Relaxed structures from a DFT study of a Si dangling bond (backed by two C and one O) near the interface of SiO2 on 3C-SiC(001)

They can include metastable forms and reference structures, such as a clean host or a free molecule. Learned potentials proposed many of the starting structures, and made any amorphous part.

A reaction's end (C78H5O74Si115, net moment 1 μB), relaxed in r2SCAN:
272
Lattice="11.1075 0 0 0 11.1075 0 -0.1106 0.0159 25.7535" pbc="T T T"
O 9.468 7.992 0.01
O 4.945 9.202 0.017
Si 0.571 4.376 0.495
Si 7.89 4.89 0.547
Si 3.5 5.712 0.482
Si 5.769 7.926 0.596
Si 8.609 9.247 0.599
Si 2.715 1.568 0.664
Si 10.988 0.106 0.816
Si 6.666 1.004 0.753
Si 9.385 2.441 0.817
Si 5.158 3.363 0.826
Si 10.234 6.852 0.83
Si 1.49 8.867 0.754
Si 4.192 10.296 0.898
C 2.071 5.062 1.56
C 4.603 6.841 1.606
C 6.473 4.299 1.733
C 7.199 8.564 1.666
C 1.267 0.942 1.76
C 8.044 1.683 1.847
C 3.824 2.527 1.822
C 10.644 3.428 1.767
C 8.921 5.936 1.76
C 0.404 7.759 1.807
C 9.708 10.262 1.778
C 5.503 0.047 1.877
C 2.871 9.449 1.866
Si 2.92 3.84 2.797
Si 5.529 5.587 2.763
Si 1.27 6.402 2.777
Si 8.033 7.249 2.796
Si 3.754 8.096 2.814
Si 8.879 0.408 2.9
Si 0.415 2.193 2.862
Si 7.25 3.016 2.896
Si 9.786 4.693 2.872
Si 10.601 8.999 2.889
Si 6.378 9.835 2.856
Si 2.068 10.745 2.92
Si 4.657 1.3 2.952
C 10.212 1.299 3.935
C 4.226 4.722 3.872
C 11.084 5.568 3.911
C 6.767 6.431 3.912
C 2.516 7.238 3.918
C 9.317 8.109 3.925
C 5.066 8.959 3.909
C 3.36 0.454 4.006
C 5.948 2.174 3.984
C 1.673 3.028 3.958
C 8.518 3.86 3.979
C 0.777 9.865 3.966
C 7.627 10.665 3.988
Si 9.365 2.573 5.046
Si 5.072 3.456 5.024
Si 0.814 4.298 5.034
Si 7.638 5.152 5.024
Si 3.376 5.981 5.007
Si 10.204 6.842 5.008
Si 5.92 7.698 5.018
Si 1.652 8.547 5.011
Si 8.485 9.388 5.047
Si 4.22 10.248 5.034
Si 11.046 0.03 5.05
Si 6.787 0.864 5.055
Si 2.511 1.744 5.062
C 1.225 0.882 6.138
C 8.079 1.715 6.127
C 3.799 2.595 6.132
C 10.642 3.437 6.133
C 6.356 4.302 6.113
C 2.095 5.145 6.119
C 8.925 5.998 6.117
C 4.642 6.846 6.109
C 0.372 7.701 6.103
C 7.202 8.541 6.13
C 2.93 9.401 6.114
C 9.771 10.258 6.122
C 5.499 11.11 6.131
Si 8.927 0.431 7.212
Si 4.649 1.297 7.214
Si 0.377 2.155 7.232
Si 7.218 3.007 7.196
Si 2.94 3.867 7.218
Si 9.778 4.717 7.216
Si 5.498 5.573 7.201
Si 1.229 6.426 7.201
Si 8.071 7.273 7.219
Si 3.782 8.125 7.204
Si 10.634 8.983 7.204
Si 6.36 9.831 7.22
Si 2.076 10.694 7.212
C 3.354 0.446 8.306
C 10.201 1.281 8.307
C 5.948 2.149 8.286
C 1.659 3.018 8.319
C 8.496 3.847 8.298
C 4.219 4.724 8.294
C 11.062 5.579 8.308
C 6.779 6.411 8.294
C 2.493 7.29 8.295
C 9.367 8.135 8.306
C 5.064 8.98 8.299
C 0.793 9.842 8.304
C 7.66 10.682 8.302
Si 6.816 0.865 9.373
Si 2.506 1.735 9.406
Si 9.35 2.556 9.391
Si 5.09 3.436 9.364
Si 0.802 4.3 9.407
Si 7.633 5.126 9.379
Si 3.344 6.007 9.371
Si 10.218 6.863 9.408
Si 5.925 7.693 9.375
Si 1.635 8.567 9.399
Si 8.526 9.414 9.406
Si 4.208 10.266 9.385
Si 11.044 11.111 9.414
C 5.525 0.018 10.422
C 8.921 5.981 10.443
C 7.24 8.531 10.439
C 1.196 0.875 10.494
C 8.097 1.689 10.501
C 3.818 2.61 10.457
C 10.623 3.411 10.476
C 6.36 4.257 10.478
C 2.073 5.19 10.492
C 4.614 6.847 10.45
C 0.378 7.743 10.538
C 2.902 9.419 10.49
C 9.794 10.263 10.563
Si 4.691 1.308 11.498
Si 2.959 3.916 11.537
Si 9.749 4.69 11.521
Si 5.475 5.565 11.518
Si 8.081 7.244 11.537
Si 6.381 9.821 11.47
Si 0.361 2.159 11.606
Si 7.24 2.955 11.574
Si 1.212 6.465 11.633
Si 3.761 8.121 11.551
Si 2.056 10.725 11.578
Si 8.941 0.436 11.676
Si 10.638 8.993 11.707
C 3.399 0.486 12.534
C 5.089 8.989 12.511
C 1.716 3.024 12.577
C 8.483 3.844 12.646
C 10.995 5.558 12.593
C 6.755 6.407 12.553
C 7.618 10.61 12.633
C 5.975 2.098 12.679
C 4.21 4.756 12.674
C 9.342 8.047 12.745
C 2.492 7.306 12.804
C 0.805 9.923 12.839
C 10.194 1.348 12.864
Si 4.253 10.29 13.514
Si 2.68 1.822 13.615
Si 0.844 4.315 13.6
Si 7.488 5.077 13.629
Si 5.946 7.729 13.571
Si 6.628 0.634 13.716
Si 5.088 3.43 13.662
Si 9.954 6.565 13.774
Si 8.334 9.265 13.77
Si 9.469 2.831 13.888
Si 3.554 6.115 13.851
Si 1.86 8.762 13.871
Si 0.207 0.274 13.978
O 3.869 2.623 14.446
O 6.284 4.271 14.443
O 4.818 6.987 14.441
O 5.332 11.048 14.419
O 1.564 1.062 14.503
O 10.809 3.559 14.47
O 8.634 5.856 14.468
O 7.069 8.476 14.468
O 3.177 9.552 14.451
H 9.174 9.762 14.847
O 7.556 0.678 15.022
O 10.877 6.581 15.094
O 8.634 2.826 15.306
O 2.992 5.655 15.301
O 1.203 8.573 15.339
O 10.68 0.032 15.47
Si 7.907 1.685 16.212
Si 0.44 7.484 16.231
H 3.209 9.732 16.422
Si 10.536 0.718 16.941
O 2.048 4.02 16.931
Si 2.599 5.532 16.863
O 6.57 2.071 17.02
O 0.166 2.154 16.989
O 10.446 8.178 17.143
O 8.964 0.996 17.204
O 1.414 6.598 17.157
O 3.373 9.8 17.373
H 5.072 9.722 17.737
H 2.789 10.501 17.679
Si 1.141 3.079 17.863
O 6.03 9.647 17.927
O 5.776 4.298 17.963
O 3.715 5.816 17.994
O -0.017 10.884 18.132
O 6.039 6.974 18.187
Si 6.094 2.777 18.397
O 8.237 8.355 18.405
O 2.142 2.027 18.591
Si 5.213 5.668 18.606
Si 9.744 7.874 18.566
Si 6.656 8.389 18.692
O 0.315 4.069 18.847
O 9.798 6.274 18.858
O 4.782 2.073 19.096
O 7.384 2.77 19.373
Si 10.619 10.441 19.626
Si 3.279 2.196 19.726
Si 10.527 5.101 19.711
O 10.525 8.809 19.664
O 9.13 11.001 19.886
O 5.379 5.511 20.213
O 3.076 3.677 20.315
O 6.49 8.524 20.316
O 9.439 4.155 20.448
O 0.482 0.032 20.717
Si 8.158 3.203 20.727
O 0.343 5.958 20.732
O 2.871 1.187 20.931
O 2.028 8.253 20.871
O 6.674 11.113 20.872
O 4.321 9.721 21.091
Si 8.254 0.275 21.18
Si 5.926 9.709 21.263
O 2.852 5.922 21.444
Si 1.503 6.807 21.438
O 8.546 1.836 21.511
O 7.143 4.038 21.639
Si 5.875 5.015 21.672
Si 1.611 0.549 21.761
Si 3.156 4.384 21.761
Si 3.029 9.124 21.849
O 4.644 4.21 22.347
O 8.712 10.39 22.404
O 2.196 10.35 22.495
O 6.276 6.253 22.593
O 2.083 3.845 22.816
O 6.319 9.488 22.83
O 1.009 1.547 22.911
O 1.111 7.039 23.006
O 3.475 8.156 23.07
O 8.19 7.8 23.328
Si 7.859 9.393 23.367
Si 1.45 2.809 23.858
Si 7.092 6.731 23.881
Si 2.379 7.368 23.965
O 2.947 6.074 24.705
O 0.38 3.572 24.812
O 7.701 5.581 24.821
O 6.044 7.352 24.92
O 8.083 9.875 24.895
O 2.475 2.403 25.031
O 2.012 8.249 25.218
H 7.044 0.243 25.407
O 3.328 0.287 25.749
O 10.055 1.27 25.738
O 5.765 2.225 25.715
O 8.509 3.564 25.703
O 4.342 4.514 25.715
O 10.885 5.769 25.689
O 0.525 10.07 25.748

A reaction's end (C78H5O74Si115, net moment 1 μB), relaxed in r2SCAN:
272
Lattice="11.1075 0 0 0 11.1075 0 -0.1106 0.0159 25.7535" pbc="T T T"
O 9.497 7.976 0.021
Si 0.599 4.343 0.503
Si 7.939 4.879 0.546
Si 3.516 5.675 0.52
Si 5.811 7.893 0.566
Si 8.642 9.232 0.61
Si 6.685 0.989 0.74
Si 2.752 1.542 0.668
Si 1.523 8.842 0.711
Si 11.013 0.087 0.817
Si 9.407 2.418 0.813
Si 5.184 3.35 0.827
Si 10.267 6.825 0.828
Si 4.226 10.262 0.877
C 2.094 5.022 1.584
C 4.638 6.816 1.595
C 6.507 4.283 1.725
C 7.227 8.536 1.659
C 1.297 0.918 1.756
C 8.067 1.656 1.839
C 3.857 2.503 1.825
C 10.665 3.4 1.769
C 8.958 5.912 1.767
C 0.448 7.731 1.787
C 2.901 9.416 1.838
C 9.74 10.24 1.784
C 5.532 0.018 1.862
Si 2.947 3.806 2.808
Si 5.561 5.563 2.76
Si 1.299 6.375 2.777
Si 8.064 7.225 2.795
Si 3.785 8.071 2.802
Si 6.405 9.807 2.847
Si 8.905 0.384 2.898
Si 4.688 1.27 2.946
Si 0.442 2.166 2.861
Si 7.279 2.992 2.89
Si 9.815 4.667 2.876
Si 10.639 8.972 2.88
Si 2.099 10.713 2.905
C 10.238 1.273 3.931
C 4.256 4.697 3.869
C 0.005 5.543 3.911
C 6.796 6.406 3.908
C 2.547 7.213 3.91
C 9.35 8.084 3.917
C 5.092 8.933 3.9
C 3.388 0.422 3.995
C 5.976 2.147 3.978
C 1.698 2.996 3.961
C 8.544 3.833 3.977
C 0.81 9.837 3.958
C 7.652 10.638 3.981
Si 9.391 2.546 5.043
Si 5.1 3.428 5.02
Si 0.84 4.271 5.033
Si 7.663 5.126 5.022
Si 3.403 5.956 5.002
Si 10.232 6.816 5.005
Si 5.946 7.672 5.012
Si 1.683 8.52 5.006
Si 8.514 9.363 5.039
Si 4.246 10.219 5.029
Si 11.076 11.109 5.043
Si 6.813 0.836 5.051
Si 2.539 1.712 5.057
C 1.253 0.853 6.133
C 8.104 1.689 6.122
C 3.825 2.567 6.126
C 10.667 3.412 6.13
C 6.38 4.275 6.109
C 2.121 5.119 6.113
C 8.951 5.972 6.113
C 4.666 6.82 6.102
C 0.401 7.674 6.098
C 7.228 8.516 6.121
C 2.958 9.373 6.111
C 9.8 10.232 6.114
C 5.524 11.083 6.125
Si 8.955 0.404 7.204
Si 4.673 1.268 7.21
Si 0.406 2.129 7.226
Si 7.241 2.98 7.192
Si 2.962 3.84 7.211
Si 9.803 4.691 7.214
Si 5.517 5.547 7.195
Si 1.256 6.399 7.198
Si 8.094 7.249 7.213
Si 3.807 8.096 7.202
Si 10.662 8.958 7.197
Si 6.384 9.802 7.213
Si 2.103 10.668 7.209
C 3.38 0.419 8.304
C 10.23 1.255 8.297
C 5.969 2.123 8.28
C 1.685 2.993 8.315
C 8.518 3.823 8.294
C 4.237 4.697 8.288
C -0.019 5.551 8.305
C 6.794 6.389 8.283
C 2.518 7.258 8.295
C 9.392 8.111 8.295
C 5.087 8.951 8.295
C 0.82 9.815 8.298
C 7.685 10.655 8.289
Si 6.84 0.835 9.36
Si 2.531 1.71 9.405
Si 9.38 2.529 9.381
Si 5.101 3.408 9.358
Si 0.829 4.274 9.41
Si 7.639 5.104 9.364
Si 3.364 5.973 9.377
Si 10.242 6.84 9.397
Si 5.944 7.665 9.374
Si 1.664 8.542 9.396
Si 8.55 9.389 9.395
Si 4.232 10.237 9.385
Si -0.035 11.085 9.408
C 8.926 5.969 10.413
C 7.263 8.51 10.428
C 5.553 11.096 10.412
C 1.223 0.85 10.485
C 8.127 1.662 10.477
C 3.842 2.583 10.461
C 10.652 3.387 10.476
C 6.362 4.237 10.466
C 2.098 5.151 10.511
C 4.631 6.815 10.455
C 0.404 7.716 10.527
C 2.926 9.39 10.493
C 9.815 10.239 10.549
Si 4.717 1.271 11.497
Si 7.252 2.927 11.528
Si 9.743 4.669 11.485
Si 5.48 5.536 11.533
Si 8.098 7.225 11.526
Si 6.408 9.798 11.464
Si 0.398 2.129 11.603
Si 2.976 3.87 11.567
Si 1.248 6.438 11.642
Si 3.786 8.093 11.558
Si 2.083 10.709 11.582
Si 8.967 0.417 11.66
Si 10.657 8.965 11.691
C 3.445 0.443 12.538
C 10.891 5.689 12.483
C 6.775 6.386 12.546
C 5.128 8.952 12.503
C 6.03 2.061 12.64
C 1.766 2.922 12.584
C 8.467 3.837 12.582
C 7.647 10.598 12.63
C 4.217 4.72 12.729
C 9.349 8.039 12.738
C 2.517 7.282 12.828
C 0.799 9.899 12.807
C 10.217 1.338 12.851
Si 4.282 10.242 13.51
Si 5.163 3.373 13.645
Si 7.511 5.059 13.609
Si 5.985 7.709 13.569
Si 6.655 0.612 13.717
Si 2.744 1.753 13.71
Si 9.445 2.837 13.791
Si 9.949 6.561 13.794
Si 1.87 8.773 13.849
Si 8.365 9.262 13.756
H 1.535 5.325 13.912
Si 3.583 6.111 13.929
Si 0.202 0.241 13.988
Si 1.134 3.934 13.952
O 10.686 3.76 14.274
O 4.089 2.433 14.438
O 6.331 4.239 14.433
O 3.215 9.483 14.434
O 5.384 10.972 14.419
O 1.65 0.819 14.461
O 8.635 5.841 14.473
O 4.875 6.968 14.467
O 7.105 8.47 14.474
H 9.22 9.78 14.821
O 7.55 0.7 15.055
O 1.912 3.159 15.136
O 10.889 6.59 15.11
O 8.643 2.864 15.225
O 1.107 8.685 15.276
O 10.639 0.248 15.504
O 3.062 5.72 15.457
H 2.271 3.554 15.943
Si 7.887 1.79 16.179
Si 0.385 7.604 16.195
O 6.524 2.22 16.931
Si 10.527 0.926 16.984
Si 2.616 5.806 17.012
H 5.634 9.646 17.016
O 0.178 2.363 17.139
O 10.351 8.28 17.064
O 8.946 1.209 17.237
O 1.413 6.861 17.189
O 2.023 4.328 17.358
O 5.655 9.532 17.969
Si 0.988 3.337 18.139
O 5.52 4.313 18.076
O 3.754 6.186 18.075
O 6.253 6.909 18.17
O 8.156 8.661 18.236
O -0.071 11.055 18.165
Si 5.931 2.77 18.338
Si 9.614 8.047 18.476
Si 6.619 8.422 18.636
Si 5.212 5.784 18.659
O 9.518 6.455 18.81
O 4.62 1.925 18.865
O 1.939 2.384 19.013
O -0.007 4.272 18.996
O 7.182 2.738 19.36
O 10.418 8.925 19.593
Si 10.55 10.554 19.632
Si 3.312 2.141 19.828
Si 10.138 5.313 19.783
O 9.076 0.033 19.923
O 6.504 8.585 20.248
O 5.306 5.777 20.27
O 8.982 4.4 20.468
Si 7.84 3.267 20.74
O 3.683 3.449 20.675
O 0.43 0.018 20.774
O 10.977 6.206 20.841
O 6.602 0.03 20.905
O 2.884 1.016 20.913
O 1.947 8.159 20.869
O 2.366 5.617 20.994
O 4.305 9.607 21.108
Si 8.174 0.376 21.208
Si 5.91 9.696 21.267
Si 1.282 6.748 21.386
O 8.386 1.956 21.526
O 6.657 3.901 21.62
Si 5.763 5.234 21.723
Si 1.618 0.454 21.784
Si 3.114 4.445 21.797
Si 2.994 9.001 21.824
O 8.678 10.525 22.441
O 6.629 6.313 22.502
O 2.17 10.223 22.496
O 4.423 4.958 22.578
O 2.08 3.804 22.827
O 6.359 9.442 22.816
O 1.078 1.476 22.946
O 1.125 6.873 23.002
O 3.47 7.973 22.989
O 8.338 7.891 23.365
Si 7.897 9.453 23.383
Si 1.481 2.76 23.878
Si 7.266 6.779 23.887
Si 2.364 7.287 23.956
O 0.405 3.519 24.83
O 7.832 5.61 24.831
O 2.867 6.034 24.788
O 6.128 7.333 24.884
O 8.113 9.898 24.925
O 2.526 2.394 25.044
O 2.015 8.299 25.114
H 7.04 0.253 25.37
O 3.36 0.263 25.74
O 10.077 1.246 25.736
O 5.783 2.215 25.709
O 8.529 3.54 25.697
O 4.366 4.502 25.717
O 10.914 5.735 25.69
O 4.866 9.182 25.744
O 0.54 10.055 25.743

A reaction's end (C78H5O74Si115, net moment 1 μB), relaxed in r2SCAN:
272
Lattice="11.1075 0 0 0 11.1075 0 -0.1106 0.0159 25.7535" pbc="T T T"
O 9.469 7.989 0.011
O 4.949 9.197 0.01
Si 0.572 4.373 0.494
Si 3.504 5.708 0.476
Si 7.906 4.888 0.555
Si 5.778 7.926 0.594
Si 8.618 9.25 0.597
Si 6.667 0.999 0.746
Si 2.719 1.563 0.656
Si 10.994 0.101 0.81
Si 9.388 2.434 0.811
Si 5.164 3.36 0.819
Si 10.238 6.848 0.829
Si 1.495 8.864 0.754
Si 4.195 10.292 0.89
C 2.074 5.058 1.553
C 4.609 6.838 1.597
C 6.479 4.296 1.726
C 7.205 8.565 1.662
C 1.272 0.938 1.753
C 8.047 1.675 1.839
C 3.828 2.524 1.813
C 10.645 3.423 1.764
C 8.931 5.932 1.766
C 0.409 7.755 1.803
C 9.716 10.259 1.776
C 5.506 0.043 1.871
C 2.876 9.447 1.861
Si 2.924 3.836 2.789
Si 5.534 5.583 2.755
Si 1.274 6.398 2.771
Si 8.039 7.247 2.793
Si 3.759 8.093 2.806
Si 8.884 0.403 2.894
Si 4.66 1.296 2.945
Si 0.419 2.188 2.855
Si 7.255 3.01 2.889
Si 9.792 4.688 2.872
Si 10.606 8.995 2.885
Si 6.382 9.833 2.85
Si 2.073 10.742 2.914
C 10.216 1.294 3.927
C 1.677 3.023 3.95
C 4.23 4.718 3.862
C -0.017 5.563 3.906
C 6.771 6.427 3.904
C 2.521 7.233 3.909
C 9.322 8.106 3.919
C 5.071 8.955 3.901
C 3.364 0.45 3.998
C 5.951 2.169 3.975
C 8.522 3.854 3.972
C 0.782 9.861 3.96
C 7.631 10.661 3.981
Si 11.051 0.025 5.042
Si 6.79 0.859 5.046
Si 9.368 2.567 5.038
Si 5.075 3.452 5.014
Si 0.819 4.293 5.027
Si 7.64 5.148 5.015
Si 3.381 5.977 4.997
Si 10.209 6.837 5.001
Si 5.923 7.693 5.009
Si 1.658 8.542 5.003
Si 8.488 9.383 5.039
Si 4.224 10.243 5.025
Si 2.516 1.74 5.054
C 1.23 0.877 6.129
C 8.081 1.71 6.115
C 3.803 2.591 6.123
C 10.646 3.432 6.124
C 6.357 4.298 6.102
C 2.1 5.139 6.109
C 8.928 5.992 6.107
C 4.644 6.841 6.099
C 0.378 7.694 6.093
C 7.205 8.536 6.12
C 2.936 9.395 6.105
C 9.776 10.253 6.111
C 5.502 11.104 6.121
Si 8.929 0.424 7.197
Si 4.652 1.291 7.203
Si 0.382 2.15 7.221
Si 7.218 3.002 7.182
Si 2.945 3.863 7.208
Si 9.78 4.711 7.206
Si 5.498 5.569 7.191
Si 1.236 6.42 7.191
Si 8.072 7.267 7.209
Si 3.786 8.119 7.196
Si 10.639 8.976 7.191
Si 6.361 9.823 7.21
Si 2.081 10.688 7.202
C 3.359 0.439 8.297
C 10.204 1.272 8.29
C 5.95 2.147 8.271
C 1.665 3.012 8.308
C 8.493 3.843 8.284
C 4.221 4.72 8.285
C 11.069 5.571 8.294
C 6.775 6.407 8.284
C 2.498 7.281 8.287
C 9.371 8.128 8.289
C 5.067 8.972 8.293
C 0.798 9.831 8.289
C 7.662 10.676 8.286
Si 6.817 0.861 9.352
Si 2.514 1.729 9.392
Si 9.348 2.547 9.369
Si 5.091 3.432 9.352
Si 0.809 4.294 9.396
Si 7.622 5.121 9.363
Si 3.349 6.001 9.369
Si 10.224 6.857 9.388
Si 5.922 7.685 9.375
Si 1.643 8.56 9.391
Si 8.529 9.407 9.386
Si 4.211 10.257 9.38
Si 11.046 11.099 9.392
C 5.532 0.018 10.404
C 3.827 2.604 10.448
C 8.918 5.979 10.408
C 7.247 8.53 10.425
C 1.202 0.86 10.466
C 8.097 1.682 10.479
C 10.621 3.401 10.451
C 6.351 4.254 10.472
C 2.08 5.181 10.489
C 4.612 6.838 10.458
C 0.383 7.733 10.523
C 2.905 9.407 10.486
C 9.794 10.253 10.54
Si 4.699 1.3 11.491
Si 2.976 3.908 11.534
Si 9.728 4.686 11.473
Si 5.464 5.558 11.537
Si 8.09 7.236 11.511
Si 6.388 9.827 11.45
Si 8.939 0.425 11.647
Si 0.358 2.127 11.559
Si 7.234 2.947 11.551
Si 1.224 6.463 11.63
Si 3.757 8.109 11.571
Si 2.061 10.72 11.564
Si 10.646 8.986 11.682
C 3.405 0.483 12.521
C 1.716 2.987 12.537
C 10.973 5.532 12.546
C 6.779 6.404 12.531
C 5.103 9.004 12.48
C 8.473 3.845 12.608
C 7.631 10.607 12.626
C 5.994 2.081 12.671
C 4.203 4.742 12.71
C 9.356 8.033 12.726
C 10.182 1.334 12.825
C 2.49 7.298 12.836
C 0.793 9.922 12.806
Si 0.759 4.212 13.453
Si 5.965 7.742 13.517
Si 4.253 10.28 13.502
Si 2.679 1.805 13.623
Si 7.499 5.079 13.614
Si 6.639 0.62 13.724
Si 5.109 3.417 13.652
Si 9.964 6.551 13.747
Si 8.353 9.257 13.746
Si 9.43 2.805 13.83
Si 1.86 8.783 13.85
Si 0.181 0.257 13.949
Si 3.519 6.056 14.015
O 1.814 5.099 14.342
O 4.831 7.017 14.333
O 3.914 2.571 14.429
O 10.772 3.534 14.41
O 6.305 4.266 14.428
O 7.081 8.48 14.449
O 3.179 9.542 14.426
O 5.34 11.023 14.415
O 1.57 0.977 14.458
O 8.66 5.843 14.46
H 1.216 5.736 14.804
H 9.198 9.752 14.822
O 7.531 0.655 15.068
O 10.928 6.589 15.074
O 8.594 2.826 15.242
H 1.898 2.972 15.325
O 1.129 8.662 15.299
O 10.632 0.115 15.45
O 3.503 5.819 15.693
Si 7.896 1.719 16.209
Si 0.434 7.566 16.22
Si 10.555 0.801 16.927
O 6.573 2.12 17.034
O 0.216 2.228 16.981
H 5.855 9.554 16.99
O 2.066 4.18 17.123
Si 2.708 5.665 17.066
O 1.464 6.724 17.121
O 10.38 8.186 17.1
O 8.986 1.107 17.215
Si 1.144 3.141 17.933
O 5.895 9.545 17.95
O 5.581 4.275 17.998
O -0.031 10.936 18.106
O 6.089 6.89 18.251
Si 6.037 2.782 18.415
O 3.636 5.954 18.358
O 8.225 8.351 18.425
O 2.124 2.074 18.648
Si 9.739 7.882 18.554
Si 5.184 5.655 18.741
Si 6.646 8.336 18.713
O 9.807 6.286 18.842
O 0.239 4.038 18.936
O 4.775 1.987 19.103
O 7.32 2.862 19.4
O 10.555 8.823 19.612
Si 10.616 10.46 19.589
Si 3.288 2.167 19.758
Si 10.48 5.126 19.755
O 9.105 10.96 19.849
O 5.472 5.454 20.313
O 6.445 8.568 20.306
O 3.191 3.648 20.372
O 9.342 4.253 20.505
O 0.449 0.045 20.709
Si 8.121 3.217 20.762
O 0.31 5.988 20.754
O 6.675 0.031 20.877
O 2.04 8.246 20.868
O 2.848 1.169 20.959
O 4.308 9.764 21.133
Si 8.268 0.273 21.155
Si 5.912 9.747 21.28
O 8.601 1.83 21.448
O 2.834 5.904 21.443
Si 1.501 6.809 21.444
Si 1.575 0.537 21.768
O 7.103 3.91 21.787
Si 3.165 4.381 21.805
Si 5.9 4.967 21.788
Si 3.016 9.13 21.858
O 8.728 10.406 22.391
O 4.621 4.262 22.479
O 2.144 10.329 22.501
O 6.36 6.24 22.62
O 2.05 3.828 22.806
O 6.34 9.504 22.833
O 0.975 1.532 22.923
O 1.114 7.051 23.012
O 3.48 8.158 23.07
O 8.229 7.827 23.327
Si 7.883 9.415 23.365
Si 1.43 2.795 23.859
Si 7.152 6.751 23.903
Si 2.386 7.368 23.967
O 2.95 6.067 24.697
O 0.368 3.564 24.815
O 7.761 5.605 24.842
O 6.079 7.361 24.921
O 8.113 9.893 24.893
O 2.468 2.397 25.023
O 2.029 8.245 25.225
H 7.031 0.234 25.398
O 3.334 0.284 25.741
O 10.059 1.264 25.732
O 5.77 2.223 25.707
O 8.509 3.557 25.7
O 4.347 4.511 25.71
O 10.889 5.767 25.687
O 0.529 10.064 25.742
